Formula	Symmetry	System	Theory	Remark	Result
single gas-phase pair of neutral B and Ne atoms	-	pair energy minus the sum of the isolated-atom energies, lowest state found	scalar-relativistic LDA	not checked against measurements	interaction energy (0.6 Å apart) 85.75 eV; interaction energy (0.7 Å apart) 47.34 eV; interaction energy (0.8 Å apart) 26.66 eV; interaction energy (0.9 Å apart) 15.46 eV; interaction energy (1 Å apart) 9.301 eV; interaction energy (1.1 Å apart) 5.861 eV
Ru	#194	V on Ru's site at the coherent twin boundary on (10-11)	RPBE on r²SCAN geometries	not checked against measurements; the reference site may not be converged	segregation energy (on the tighter site in the fault plane, negative if bound) -0.138 eV
wurtzite ZnO with Li on 25% of the cation sites and Al on 25% of the cation sites	-	stress-free, one quasi-random Zn24Li12Al12O48 cell	r²SCAN+rVV10	-	density 4.372 g/cm³; effective polar phonon frequency (perpendicular to c) 412 cm-1; effective polar phonon frequency (along c) 410 cm-1
Al₀.₇₅Sc₀.₂₅N, layered hexagonal, buckling suppressed by constraint, La dopant on 16.7% of cation sites	-	no applied stress, one SQS realization with cell contents Al₂₈Sc₁₂La₈N₄₈	r2SCAN meta-GGA	not checked against measurements	energy relative to the wurtzite phase 188.7 meV per formula unit
aqueous-phase hydrolysis of the Ge-Si linkage by water in the Ge(SiH₃)₂F-SiH₃ cluster representing SiGe	-	associative mechanism, in pure water, 3 extra water molecules treated explicitly	ωB97M-V/C-PCM//B3LYP-D4	this method missed its lab check; the change with temperature is unreliable; ωB97M-V's barriers for Ge and SiGe are far above those from measured etch rates	log10 of the Eyring rate per bond in s⁻¹ (80 °C, in pure water) -14.3; log10 of the Eyring rate per bond in s⁻¹ (160 °C, in pure water) -10.8
cubic perovskite SrTiO₃	-	copper incorporated on the strontium sublattice (CuSr)	r²SCAN with HSE06 band edges	such peaks were too low in GaN; this method missed its lab check on levels	emission peak if radiative (electron capture at charge +1) 0.93 eV
otherwise H-passivated Si(001)-(2×1) surface	-	band of the scissor of SbH2 bonded to Ge (one mode per cell) at the reacting site after the step SbH3(g) → SbH2* + H* (at the two atoms of one dimer (bare Ge and bare Ge)), simulation cell of 2.4 nm²	rev-vdW-DF2	the product may have lower forms	harmonic wavenumber 785 cm-1
a-In–Ga–Zn–O with cation ratio In:Ga:Zn = 5:1:6	-	In atom (bonded to 6 O at 2.10 to 2.31 Å), melt-quench model no. 4, without defects	HSE06 on r²SCAN geometries	such values missed their lab check, which had only other elements; a learned potential made the glass	quadrupole coupling C_Q of ¹¹⁵In 147 MHz
methylated a-SiO₂ (SiOCH model) with 2.8 Si-CH₃ and 1.4 OH per nm²	-	reaction O-H* + Ru(EtCp)2 → O-Ru(EtCp)* + EtCpH (Ru(EtCp)2 = bis(ethylcyclopentadienyl)ruthenium) at a full inhibitor layer of benzoic acid (bound by PhCOOH + OH* → C7H5O2* + H2O; 0.7 per nm²), supercell area of 1.45 nm²	rev-vdW-DF2//r²SCAN+rVV10	not checked against measurements; one patch of a glass that a learned potential made; the slab may have a lower form	reaction energy (from the separated reactants to the adsorbed products) 1.00 eV
aqueous cleavage of the Si-O bond of Si(CH2Cl)(OH)2-OSiH3 (a cluster model of a low-k film or a silane's monolayer) by water (helped by H3PO4)	-	1 M etchant, 3 more waters treated explicitly, associative channel	ωB97M-V/C-PCM//B3LYP-D4	this method missed its lab check; in ωB97M-V/SMD it lies below a neighboring minimum, so is no barrier from that side	Gibbs energy of the first transition state relative to the separated reactants (Si-O forms and H transfer, 25 °C) 89.1 kJ/mol; Gibbs energy of the second transition state relative to the separated reactants (Si-O breaks and H transfer, 25 °C) 91.0 kJ/mol
a-HfO₂ functionalized with OH at 6.7 groups/nm²	-	N atom (bonded to 2 C, and to Hf of the surface) of intact adsorbed imidazole, 0.84 nm⁻² coverage	r²SCAN ΔSCF on r²SCAN+rVV10 geometries	not checked against measurements; one small patch, and a learned potential made the glass	core-level N 1s binding-energy shift (relative to N bonded to 2 C in gaseous imidazole) -0.31 eV; initial-state part of the N 1s shift (relative to N bonded to 2 C in gaseous imidazole) 1.21 eV; final-state (screening) part of the N 1s shift (relative to N bonded to 2 C in gaseous imidazole) -1.52 eV
a-In–Ga–Zn–O with cation ratio In:Ga:Zn = 1:1:4	-	Ga atom (neighbours O at 1.83, 1.83 and 1.87 Å; nearest metal Zn at 2.88 Å; 1.66 Å from the defect) with the most spin in its sphere at an O vacancy (charge +1; the missing O was bonded to 1 Ga and 2 Zn; nearest metals Ga at 1.7 Å, Zn at 1.9 Å, Zn at 2.8 Å, Ga at 3.3 Å and Zn at 3.4 Å)	HSE06 on r²SCAN geometries	a learned potential made the glass; this form is never the stable one in HSE06	net s spin on the atom (in its PAW sphere) 0.070 electrons; net p spin on the atom (in its PAW sphere) 0.097 electrons; net d spin on the atom (in its PAW sphere) 0.012 electrons
ordered Hf₀.₅Zr₀.₅O₂	#4	arsenic incorporated on the oxygen sublattice (AsO), ordered alloy structure, 2a position with a local environment of 2 Zr, 1 Hf and 1 O, site–neighbour distances averaging 2.21 Å	DD-RSH-CAM	-	distance from the As atom to its nearest neighbour, O (charge +7) 1.79 Å; displacement of the As atom from the lattice site (charge +7) 1.80 Å; distance from the As atom to its nearest neighbour, O (charge +5) 1.77 Å; displacement of the As atom from the lattice site (charge +5) 1.59 Å; distance from the As atom to its nearest neighbour, O (charge +3) 1.78 Å; displacement of the As atom from the lattice site (charge +3) 1.06 Å
alpha-Al₂O₃	-	ruthenium incorporated on the aluminum sublattice (RuAl), minimum-energy configuration at every charge state	r2SCAN meta-GGA	the supercell may bias an open shell's anisotropy; not checked against measurements	lowest principal value of the elastic dipole (positive if it expands the crystal) (charge 0) 10.0 eV; middle principal value of the elastic dipole (positive if it expands the crystal) (charge 0) 10.8 eV; highest principal value of the elastic dipole (positive if it expands the crystal) (charge 0) 10.8 eV
first intermediate in the aqueous cleavage of the Si-O bond of Si(OH)2-O in the ring Si(OH)2O(Si(OH)2O) (a cluster model of strained SiO2) by HF with H3O⁺	-	3 further explicit waters, etchant at 1 mol/L, its parts already together, associative path; at this point: adduct	ωB97M-V/SMD//B3LYP-D4	-	Si-O Wiberg bond order (bond to the leaving group) 0.48; intrinsic atomic orbital charge on the central Si 1.95 e; intrinsic atomic orbital charge on the leaving O -0.86 e; Si-F Wiberg bond order (new bond) 0.54
BN	#216	interstitial boron (Bᵢ), defect charge of +1	r2SCAN meta-GGA	such values missed their lab check, which had only other elements	initial-state B 1s binding-energy shift from the perfect crystal (one atom 0.0 Å from the defect's centre) -0.82 eV; initial-state B 1s binding-energy shift from the perfect crystal (one atom 1.4 Å from the defect's centre) -0.82 eV; initial-state B 1s binding-energy shift from the perfect crystal (mean over 4 atoms 2.2 Å from the defect's centre) 0.76 eV; initial-state B 1s binding-energy shift from the perfect crystal (one atom 2.6 Å from the defect's centre) 0.97 eV; initial-state B 1s binding-energy shift from the perfect crystal (mean over 3 atoms 2.7 Å from the defect's centre) 0.97 eV
single gas-phase pair of neutral V and I atoms	-	pair energy minus the sum of the isolated-atom energies, lowest state found	scalar-relativistic ωB97M-V	not checked against measurements	interaction energy (1.3 Å apart) 52.22 eV; interaction energy (1.4 Å apart) 34.91 eV; interaction energy (1.5 Å apart) 22.97 eV; interaction energy (1.6 Å apart) 14.58 eV; interaction energy (1.8 Å apart) 4.878 eV; interaction energy (2 Å apart) 0.075 eV
non-crystalline In-Ga oxide of metal composition In:Ga = 1:5	-	O atom (bonded to 1 In and 2 Ga; 2.76 Å from the defect) at an O vacancy holding two H (charge +2; as one H on metal and a hydroxyl; the missing O was bonded to 1 In and 3 Ga; nearest metals Ga at 1.9 Å, Ga at 2.2 Å, Ga at 2.3 Å, In at 2.5 Å and Ga at 3.6 Å)	r2SCAN meta-GGA	such values missed their lab check; a learned potential made the glass	quadrupole coupling C_Q of ¹⁷O 6.13 MHz; field-gradient asymmetry η 0.61
reaction Ru(OH)* → RuO* + H* on Ru/Si-terminated CsCl-type RuSi(110)	-	-	RPBE//rev-vdW-DF2	this method puts whole depositions too far uphill	reaction energy (each species adsorbed separately) 0.59 eV
beta-Ga₂O₃	-	chromium incorporated on the gallium sublattice (CrGa), 6-fold O-coordinated Ga site, mean distance 2.00 Å, total magnetic moment 2 μB for q = +1 and 3 μB for q = 0	HSE06 hybrid DFT	such values missed their lab check	emission width at 0 K (electron capture at charge +1) 0.60 eV
gas-phase reaction SiMe3(NHiPr) → SiMe3 + NHiPr	-	-	CCSD(T)//PBE0-D3(BJ)	not checked against measurements	bond dissociation enthalpy at 298 K 430.0 kJ/mol
single gas-phase pair of neutral Kr and Rh atoms	-	pair energy minus the sum of the isolated-atom energies, lowest state found	scalar-relativistic MP2	not checked against measurements	interaction energy (1.6 Å apart) 12.05 eV; interaction energy (1.8 Å apart) 4.289 eV; interaction energy (2 Å apart) 1.328 eV; interaction energy (2.2 Å apart) -0.088 eV; interaction energy (2.4 Å apart) -0.402 eV; interaction energy (2.8 Å apart) 0.096 eV
gas-phase dissociative electron attachment e⁻ + Ta(tBu)Cl4 → Ta(tBu)Cl3 + Cl⁻	-	-	r²SCAN-D4//ωB97X-D3(BJ)	not checked against measurements	thermochemical threshold energy at 0 K 0.28 eV
TiO₂:Sc,Cl (rutile, 1 Sc_Ti + 1 Cl_O in 8 f.u.)	-	energetically most favorable arrangement found, stress-free monoclinic cell (Cm)	DFT (PBEsol)	not checked against measurements	lowest zone-center optical phonon (24-atom cell, no LO-TO splitting) 67 cm-1; highest zone-center optical phonon (24-atom cell, no LO-TO splitting) 790 cm-1
non-crystalline Ga-Zn oxide of metal composition Ga:Zn = 2:1	-	Ga atom (bonded to 5 O; to 4 O without the defect; 3.67 Å from the defect) at an O vacancy (charge +2; the missing O was bonded to 3 Ga; nearest metals Ga at 2.2 Å, Ga at 2.2 Å, Ga at 2.8 Å, Ga at 3.3 Å and Zn at 3.4 Å)	HSE06 on r²SCAN geometries	such values missed their lab check; a learned potential made the glass; includes a lasting rearrangement of the glass; the sign means little, as η is near 1	quadrupole coupling C_Q of ⁷¹Ga -21.0 MHz
Mo(cyclo[CCHCHCHCHCH]) adsorbed on Mo(111)	-	-	rev-vdW-DF2	this method missed its lab check	formation energy (against Mo(s), CH4(g) and H2(g)) 4.57 eV
clean Si(001)-2×1	-	reaction PH3(g) → PH2* + H* (dissociative adsorption; PH2 goes to the Si atom and H to the Sn atom) at the two atoms of one dimer (bare Si and bare Sn), 2.36 nm² cell	transition-state theory on HSE06-D3(BJ)//r²SCAN+rVV10	r2SCAN+rVV10 missed its lab check on barriers	log10 of the rate of crossing the barrier in s⁻¹ (from the gas at 1 Torr, per free site, 600 °C) 3.5; log10 of the rate of crossing the barrier in s⁻¹ (from the gas at 1 Torr, per free site, 800 °C) 3.4; log10 of the rate of crossing the barrier in s⁻¹ (from the gas at 1 Torr, per free site, 1000 °C) 3.3; log10 of the rate constant of crossing the barrier in s⁻¹ (from the adsorbed state, 400 °C) 3.7; log10 of the rate constant of crossing the barrier in s⁻¹ (from the adsorbed state, 600 °C) 5.7; log10 of the rate constant of crossing the barrier in s⁻¹ (from the adsorbed state, 800 °C) 7.0
gaseous PdCl2⁺	-	quartet, cation of: palladium dichloride	ωB97X-D3(BJ)	-	harmonic wavenumber (mode 1 of 4 in ascending order) 75 cm-1; harmonic wavenumber (mode 2 of 4 in ascending order) 75 cm-1; harmonic wavenumber (mode 3 of 4 in ascending order) 291 cm-1; harmonic wavenumber (mode 4 of 4 in ascending order) 357 cm-1
TiAlN₂	#141	interstitial fluorine (Fᵢ) diffusion, F on the N site with that atom kicked out in the ground state, along the fastest diffusion direction, [001], HF and H₂ at 1 bar each, assuming a dilute solution and no compound formation	RPBE + harmonic transition-state theory on rescaled r²SCAN geometries and vibrations	not checked against measurements; reaching this path from the most stable site may cost more	log10 of the permeability in atoms/(m s) (100 °C) -59.4; log10 of the permeability in atoms/(m s) (400 °C) -25.4; log10 of the permeability in atoms/(m s) (800 °C) -9.3
non-crystalline In-Zn oxide of metal composition In:Zn = 1:3	-	O atom (neighbours In at 2.04 Å (which has 4 O), Zn at 2.13 Å (5 O), Zn at 2.14 Å (5 O), Zn at 2.15 Å (4 O); 2.78 Å from the defect) at an O vacancy holding one H (charge +1; as H on metal; the missing O was bonded to 1 In and 3 Zn; nearest metals In at 1.9 Å, Zn at 2.0 Å, Zn at 2.0 Å, Zn at 2.3 Å and Zn at 3.4 Å)	LAK ΔSCF on r²SCAN geometries	not checked against measurements; a learned potential made the glass; includes a lasting rearrangement of the glass; without the cell's charged background, about 0.2 eV higher per unit of positive charge	core-level O 1s binding-energy shift (relative to its element's mean in the defect-free film) 0.14 eV
dissociative (e,2e) reaction of gas-phase CH₂FCHF leading to neutral CH₂FCF and the H⁺ ion	-	parent molecule: 1,2-difluoroethyl radical	CCSD(T)//ωB97X-D3(BJ)	not checked against measurements	thermochemical threshold energy at 0 K 17.39 eV
Al(CH₂CHCH₂)(CH₃)₂(a) → Al(CH₃)₂(a) + CH₂CHCH₂(a), IrAl(110), Al/Ir termination	-	-	rev-vdW-DF2	-	Al-C distance in the transition state (breaking bond) 3.01 Å; magnitude of the transition state's imaginary frequency (rigid slab) 129 cm-1; net Bader charge on the adsorbate in the transition state 0.30 e; zero-point correction to the forward barrier -0.04 eV